Calculated properties

At the r²SCAN on r²SCAN+rVV10 geometries level, Hf-doped 2H-MoTe$_{2}$ (P63/mmc) with 4.17% of Mo sites substituted (5.4×10²⁰ cm⁻³) (bulk layered, fixed cell of the undoped crystal (r2SCAN+rVV10), periodic neutral dopants, C2v site, SOC excluded) (remark: not checked against measurements; another form is close in energy, and other methods may prefer it; its carriers are neither clearly free nor bound) shows a shift on doping of the lowest level into which the conduction band edge splits (majority spin) of -0.218 eV, a spectral weight of the lowest level into which the conduction band edge splits (majority spin) of 15 %, a shift on doping of the second-lowest level into which the conduction band edge splits (majority spin) of 0.000 eV, a spectral weight of the second-lowest level into which the conduction band edge splits (majority spin) of 31 %, a shift on doping of the third-lowest level into which the conduction band edge splits (majority spin) of 0.060 eV and a spectral weight of the third-lowest level into which the conduction band edge splits (majority spin) of 44 %.

According to HSE06, a silicon dangling-bond site (two N and one O back-bonds) occupied by As, near the interface of a Si$_{4}$O$_{5}$N$_{2}$ layer on Si(001) (at a depth of 1.9 Å in amorphous Si$_{4}$O$_{5}$N$_{2}$ from interface 1) (remark: one site in one model) has a net spin moment (charge state 0) of 0.00 μB, a length of the As atom's shortest bond, to O (charge state 0) of 1.766 Å and an intrinsic atomic orbital (IAO) charge of the As atom (charge state 0) of 1.14 e.

According to HSE06 on r²SCAN geometries, an O atom (bonded to 2 In and 2 Zn; 2.59 Å from the defect) at an O vacancy with one H 2.2 Å away (charge -1; as H on metal; the missing O was bonded to 1 In and 3 Zn; the metals nearest to the vacant site are Zn at 1.6 Å, In at 1.9 Å, Zn at 2.1 Å, Zn at 2.2 Å and Zn at 3.2 Å) in amorphous indium zinc oxide with an atomic In:Zn ratio of 1:3 (remark: such values missed their lab check; a learned potential made the glass; the structure isn't a minimum in HSE06; it may ionize in a larger cell; metals trap two of the electrons, and in HSE06 such forms are almost never as stable as charge +1) has a quadrupole coupling C_Q of ¹⁷O of -2.69 MHz.

According to r2SCAN, an O atom (bonded to 3 Ga; 2.86 Å from the defect) at interstitial H (charge -1; as a hydroxyl; nearest metals Ga at 2.5 Å, Zn at 2.5 Å, Ga at 2.5 Å, Ga at 2.7 Å and Ga at 2.8 Å) in amorphous gallium zinc oxide with an atomic Ga:Zn ratio of 2:1 (remark: such values missed their lab check; a learned potential made the glass; metals trap two of the electrons) has a quadrupole coupling C_Q of ¹⁷O of 5.67 MHz and a field-gradient asymmetry η of 0.28.

According to BEEF-vdW on rescaled rev-vdW-DF2 geometries, outward O diffusion at W(100) (oxygen at 1.2 atoms/nm², resurfacing from the most favorable site at most 2.15 Å deep to the most favorable surface site) (remark: the same calculation in rev-vdW-DF2 missed its lab check) has an overall barrier (without zero-point energy) of 0.60 eV.

According to r2SCAN, an In atom (bonded to 7 O; to 6 O without the defect; 2.63 Å from the defect) at interstitial H (charge -1; as a hydroxyl; nearest metals In at 2.6 Å, In at 2.6 Å, Ga at 2.8 Å, Ga at 2.9 Å and In at 2.9 Å) in amorphous In-Ga oxide (In:Ga = 2:1) (remark: not checked against measurements; a learned potential made the glass; it may ionize in a larger cell; metals trap two of the electrons, and in HSE06 such forms are almost never as stable as charge +1; includes a lasting rearrangement of the glass; without the cell's charged background, about 0.2 eV higher per unit of positive charge; with the core hole its sign may differ) has an initial-state In 1s binding-energy shift (relative to its element's mean in the defect-free film) of -0.53 eV and an initial-state In 1s binding-energy shift (relative to the same atom without the defect) of -0.07 eV.

According to r2SCAN, an O atom (bonded to 2 In and 1 Ga; 3.32 Å from the defect) at an O vacancy holding one H (charge +1; as H on metal; the missing O was bonded to 3 Ga; nearest metals Ga at 1.9 Å, Ga at 1.9 Å, Ga at 2.6 Å, In at 3.2 Å and Ga at 3.3 Å) in amorphous indium gallium oxide with an atomic In:Ga ratio of 1:2 (remark: not checked against measurements; a learned potential made the glass; without the cell's charged background, about 0.2 eV higher per unit of positive charge; with the core hole its sign may differ) has an initial-state O 1s binding-energy shift (relative to its element's mean in the defect-free film) of -0.71 eV and an initial-state O 1s binding-energy shift (relative to the same atom without the defect) of -0.17 eV.

According to TASK, near-interface Si dangling bond (N3 backbonds) + NH$_{2}$, Si$_{3}$N$_{4}$ on polar GaN (Si$_{3}$N$_{4}$/GaN interface #2 (N-polar, (000$\bar{1}$)), 1.0 Å on the amorphous Si$_{3}$N$_{4}$ side) (remark: one site in one model; one charge is only metastable; the glass itself may hold the carrier; a lower structure may be missing; the carrier is trapped on other atoms nearby; the same calculation in HSE06 missed its lab check) has a transition level above valence band of GaN (+1/0) of 0.29 eV.

At the r2SCAN level, manganese substituting for ruthenium in RuTi in Pm$\bar{3}$m (element-rich limits at μ$_{i}$ = μ$_{i}$(pure element) or where a vacancy formation energy reaches zero, other compounds neglected) (remark: not checked against measurements) shows a solution energy (Ru-rich, Mn from bulk Mn) of 1.18 eV and a solution energy (Ti-rich, Mn from bulk Mn) of -0.51 eV.

According to rev-vdW-DF2 with HSE06 band edges, interstitial Ti in InAlP2 in P-4m2 (with the pure elements as reservoirs) (remark: a lower state may be missing; not checked against measurements) has a formation energy with Fermi level in mid gap of 1.80 eV and a most stable charge with Fermi level in mid gap of 1 e.

At the r2SCAN level, interstitial sulfur (S$_{\mathrm{i}}$) diffusion in RhSi in Pnma (sulfur kicking out lattice Si, top saddle of the [010] diffusion path, S next to 3 Si and 4 Rh, host Si pushed off their sites) shows a Bader charge of S of -1.28 e and a Bader volume of S of 15.5 Å³.

At the ωB97X-D3(BJ) level, gaseous TiCl3(dmae) (name: trichloro(2-dimethylaminoethoxo)titanium) shows a Hirshfeld charge on the Ti atom of 0.43 e, a least positive Hirshfeld charge on one Cl atom of -0.19 e, a most positive Hirshfeld charge on one Cl atom of -0.17 e and a Hirshfeld charge on the 2-dimethylaminoethoxo ligand of 0.11 e.

According to PBEsol ΔSCF on r²SCAN geometries, a defect pair of beryllium substituting for indium and phosphorus on the indium site in InP (charge -1, atom: Be with 4 P at 2.22 Å, part of the defect) (remark: such values missed their lab check, which had only other elements; one k-point can split like atoms by about 0.3 eV) has a core-level Be 1s binding-energy shift (relative to Be on In's site at charge -1) of -0.18 eV.

According to r2SCAN, an O atom (bonded to 3 In and 1 Zn; 2.88 Å from the defect) at interstitial H (charge +1; as a hydroxyl; nearest metals Zn at 2.4 Å, In at 2.5 Å, In at 2.6 Å, In at 2.7 Å and Zn at 2.8 Å) in amorphous indium zinc oxide with an atomic In:Zn ratio of 2:1 (remark: such values missed their lab check; a learned potential made the glass) has a quadrupole coupling C_Q of ¹⁷O of 2.33 MHz and a field-gradient asymmetry η of 0.67.

At the PW6B95-D3(BJ)//ωB97X-D3(BJ) level, the gas-phase insertion TaH3Cp2 + SiF2 → TaH2(SiHF2)Cp2 (remark: the same calculation in ωB97M-V missed its lab check on activation energies) shows an activation enthalpy at 298 K (from separated reactants, singlet path) of -33.5 kJ/mol.

At the r2SCAN level, a Zn atom (bonded to 6 O; 3.75 Å from the defect) at interstitial H (charge -1; as H on metal; nearest metals Zn at 1.7 Å, In at 1.8 Å, Zn at 2.8 Å, Ga at 3.1 Å and In at 3.2 Å) in a-InGaZnO (In:Ga:Zn = 3:1:1) (remark: not checked against measurements; a learned potential made the glass; usually not the lowest form at this charge; without the cell's charged background, about 0.2 eV higher per unit of positive charge; with the core hole its sign may differ) shows an initial-state Zn 1s binding-energy shift (relative to its element's mean in the defect-free film) of -0.04 eV and an initial-state Zn 1s binding-energy shift (relative to the same atom without the defect) of 0.07 eV.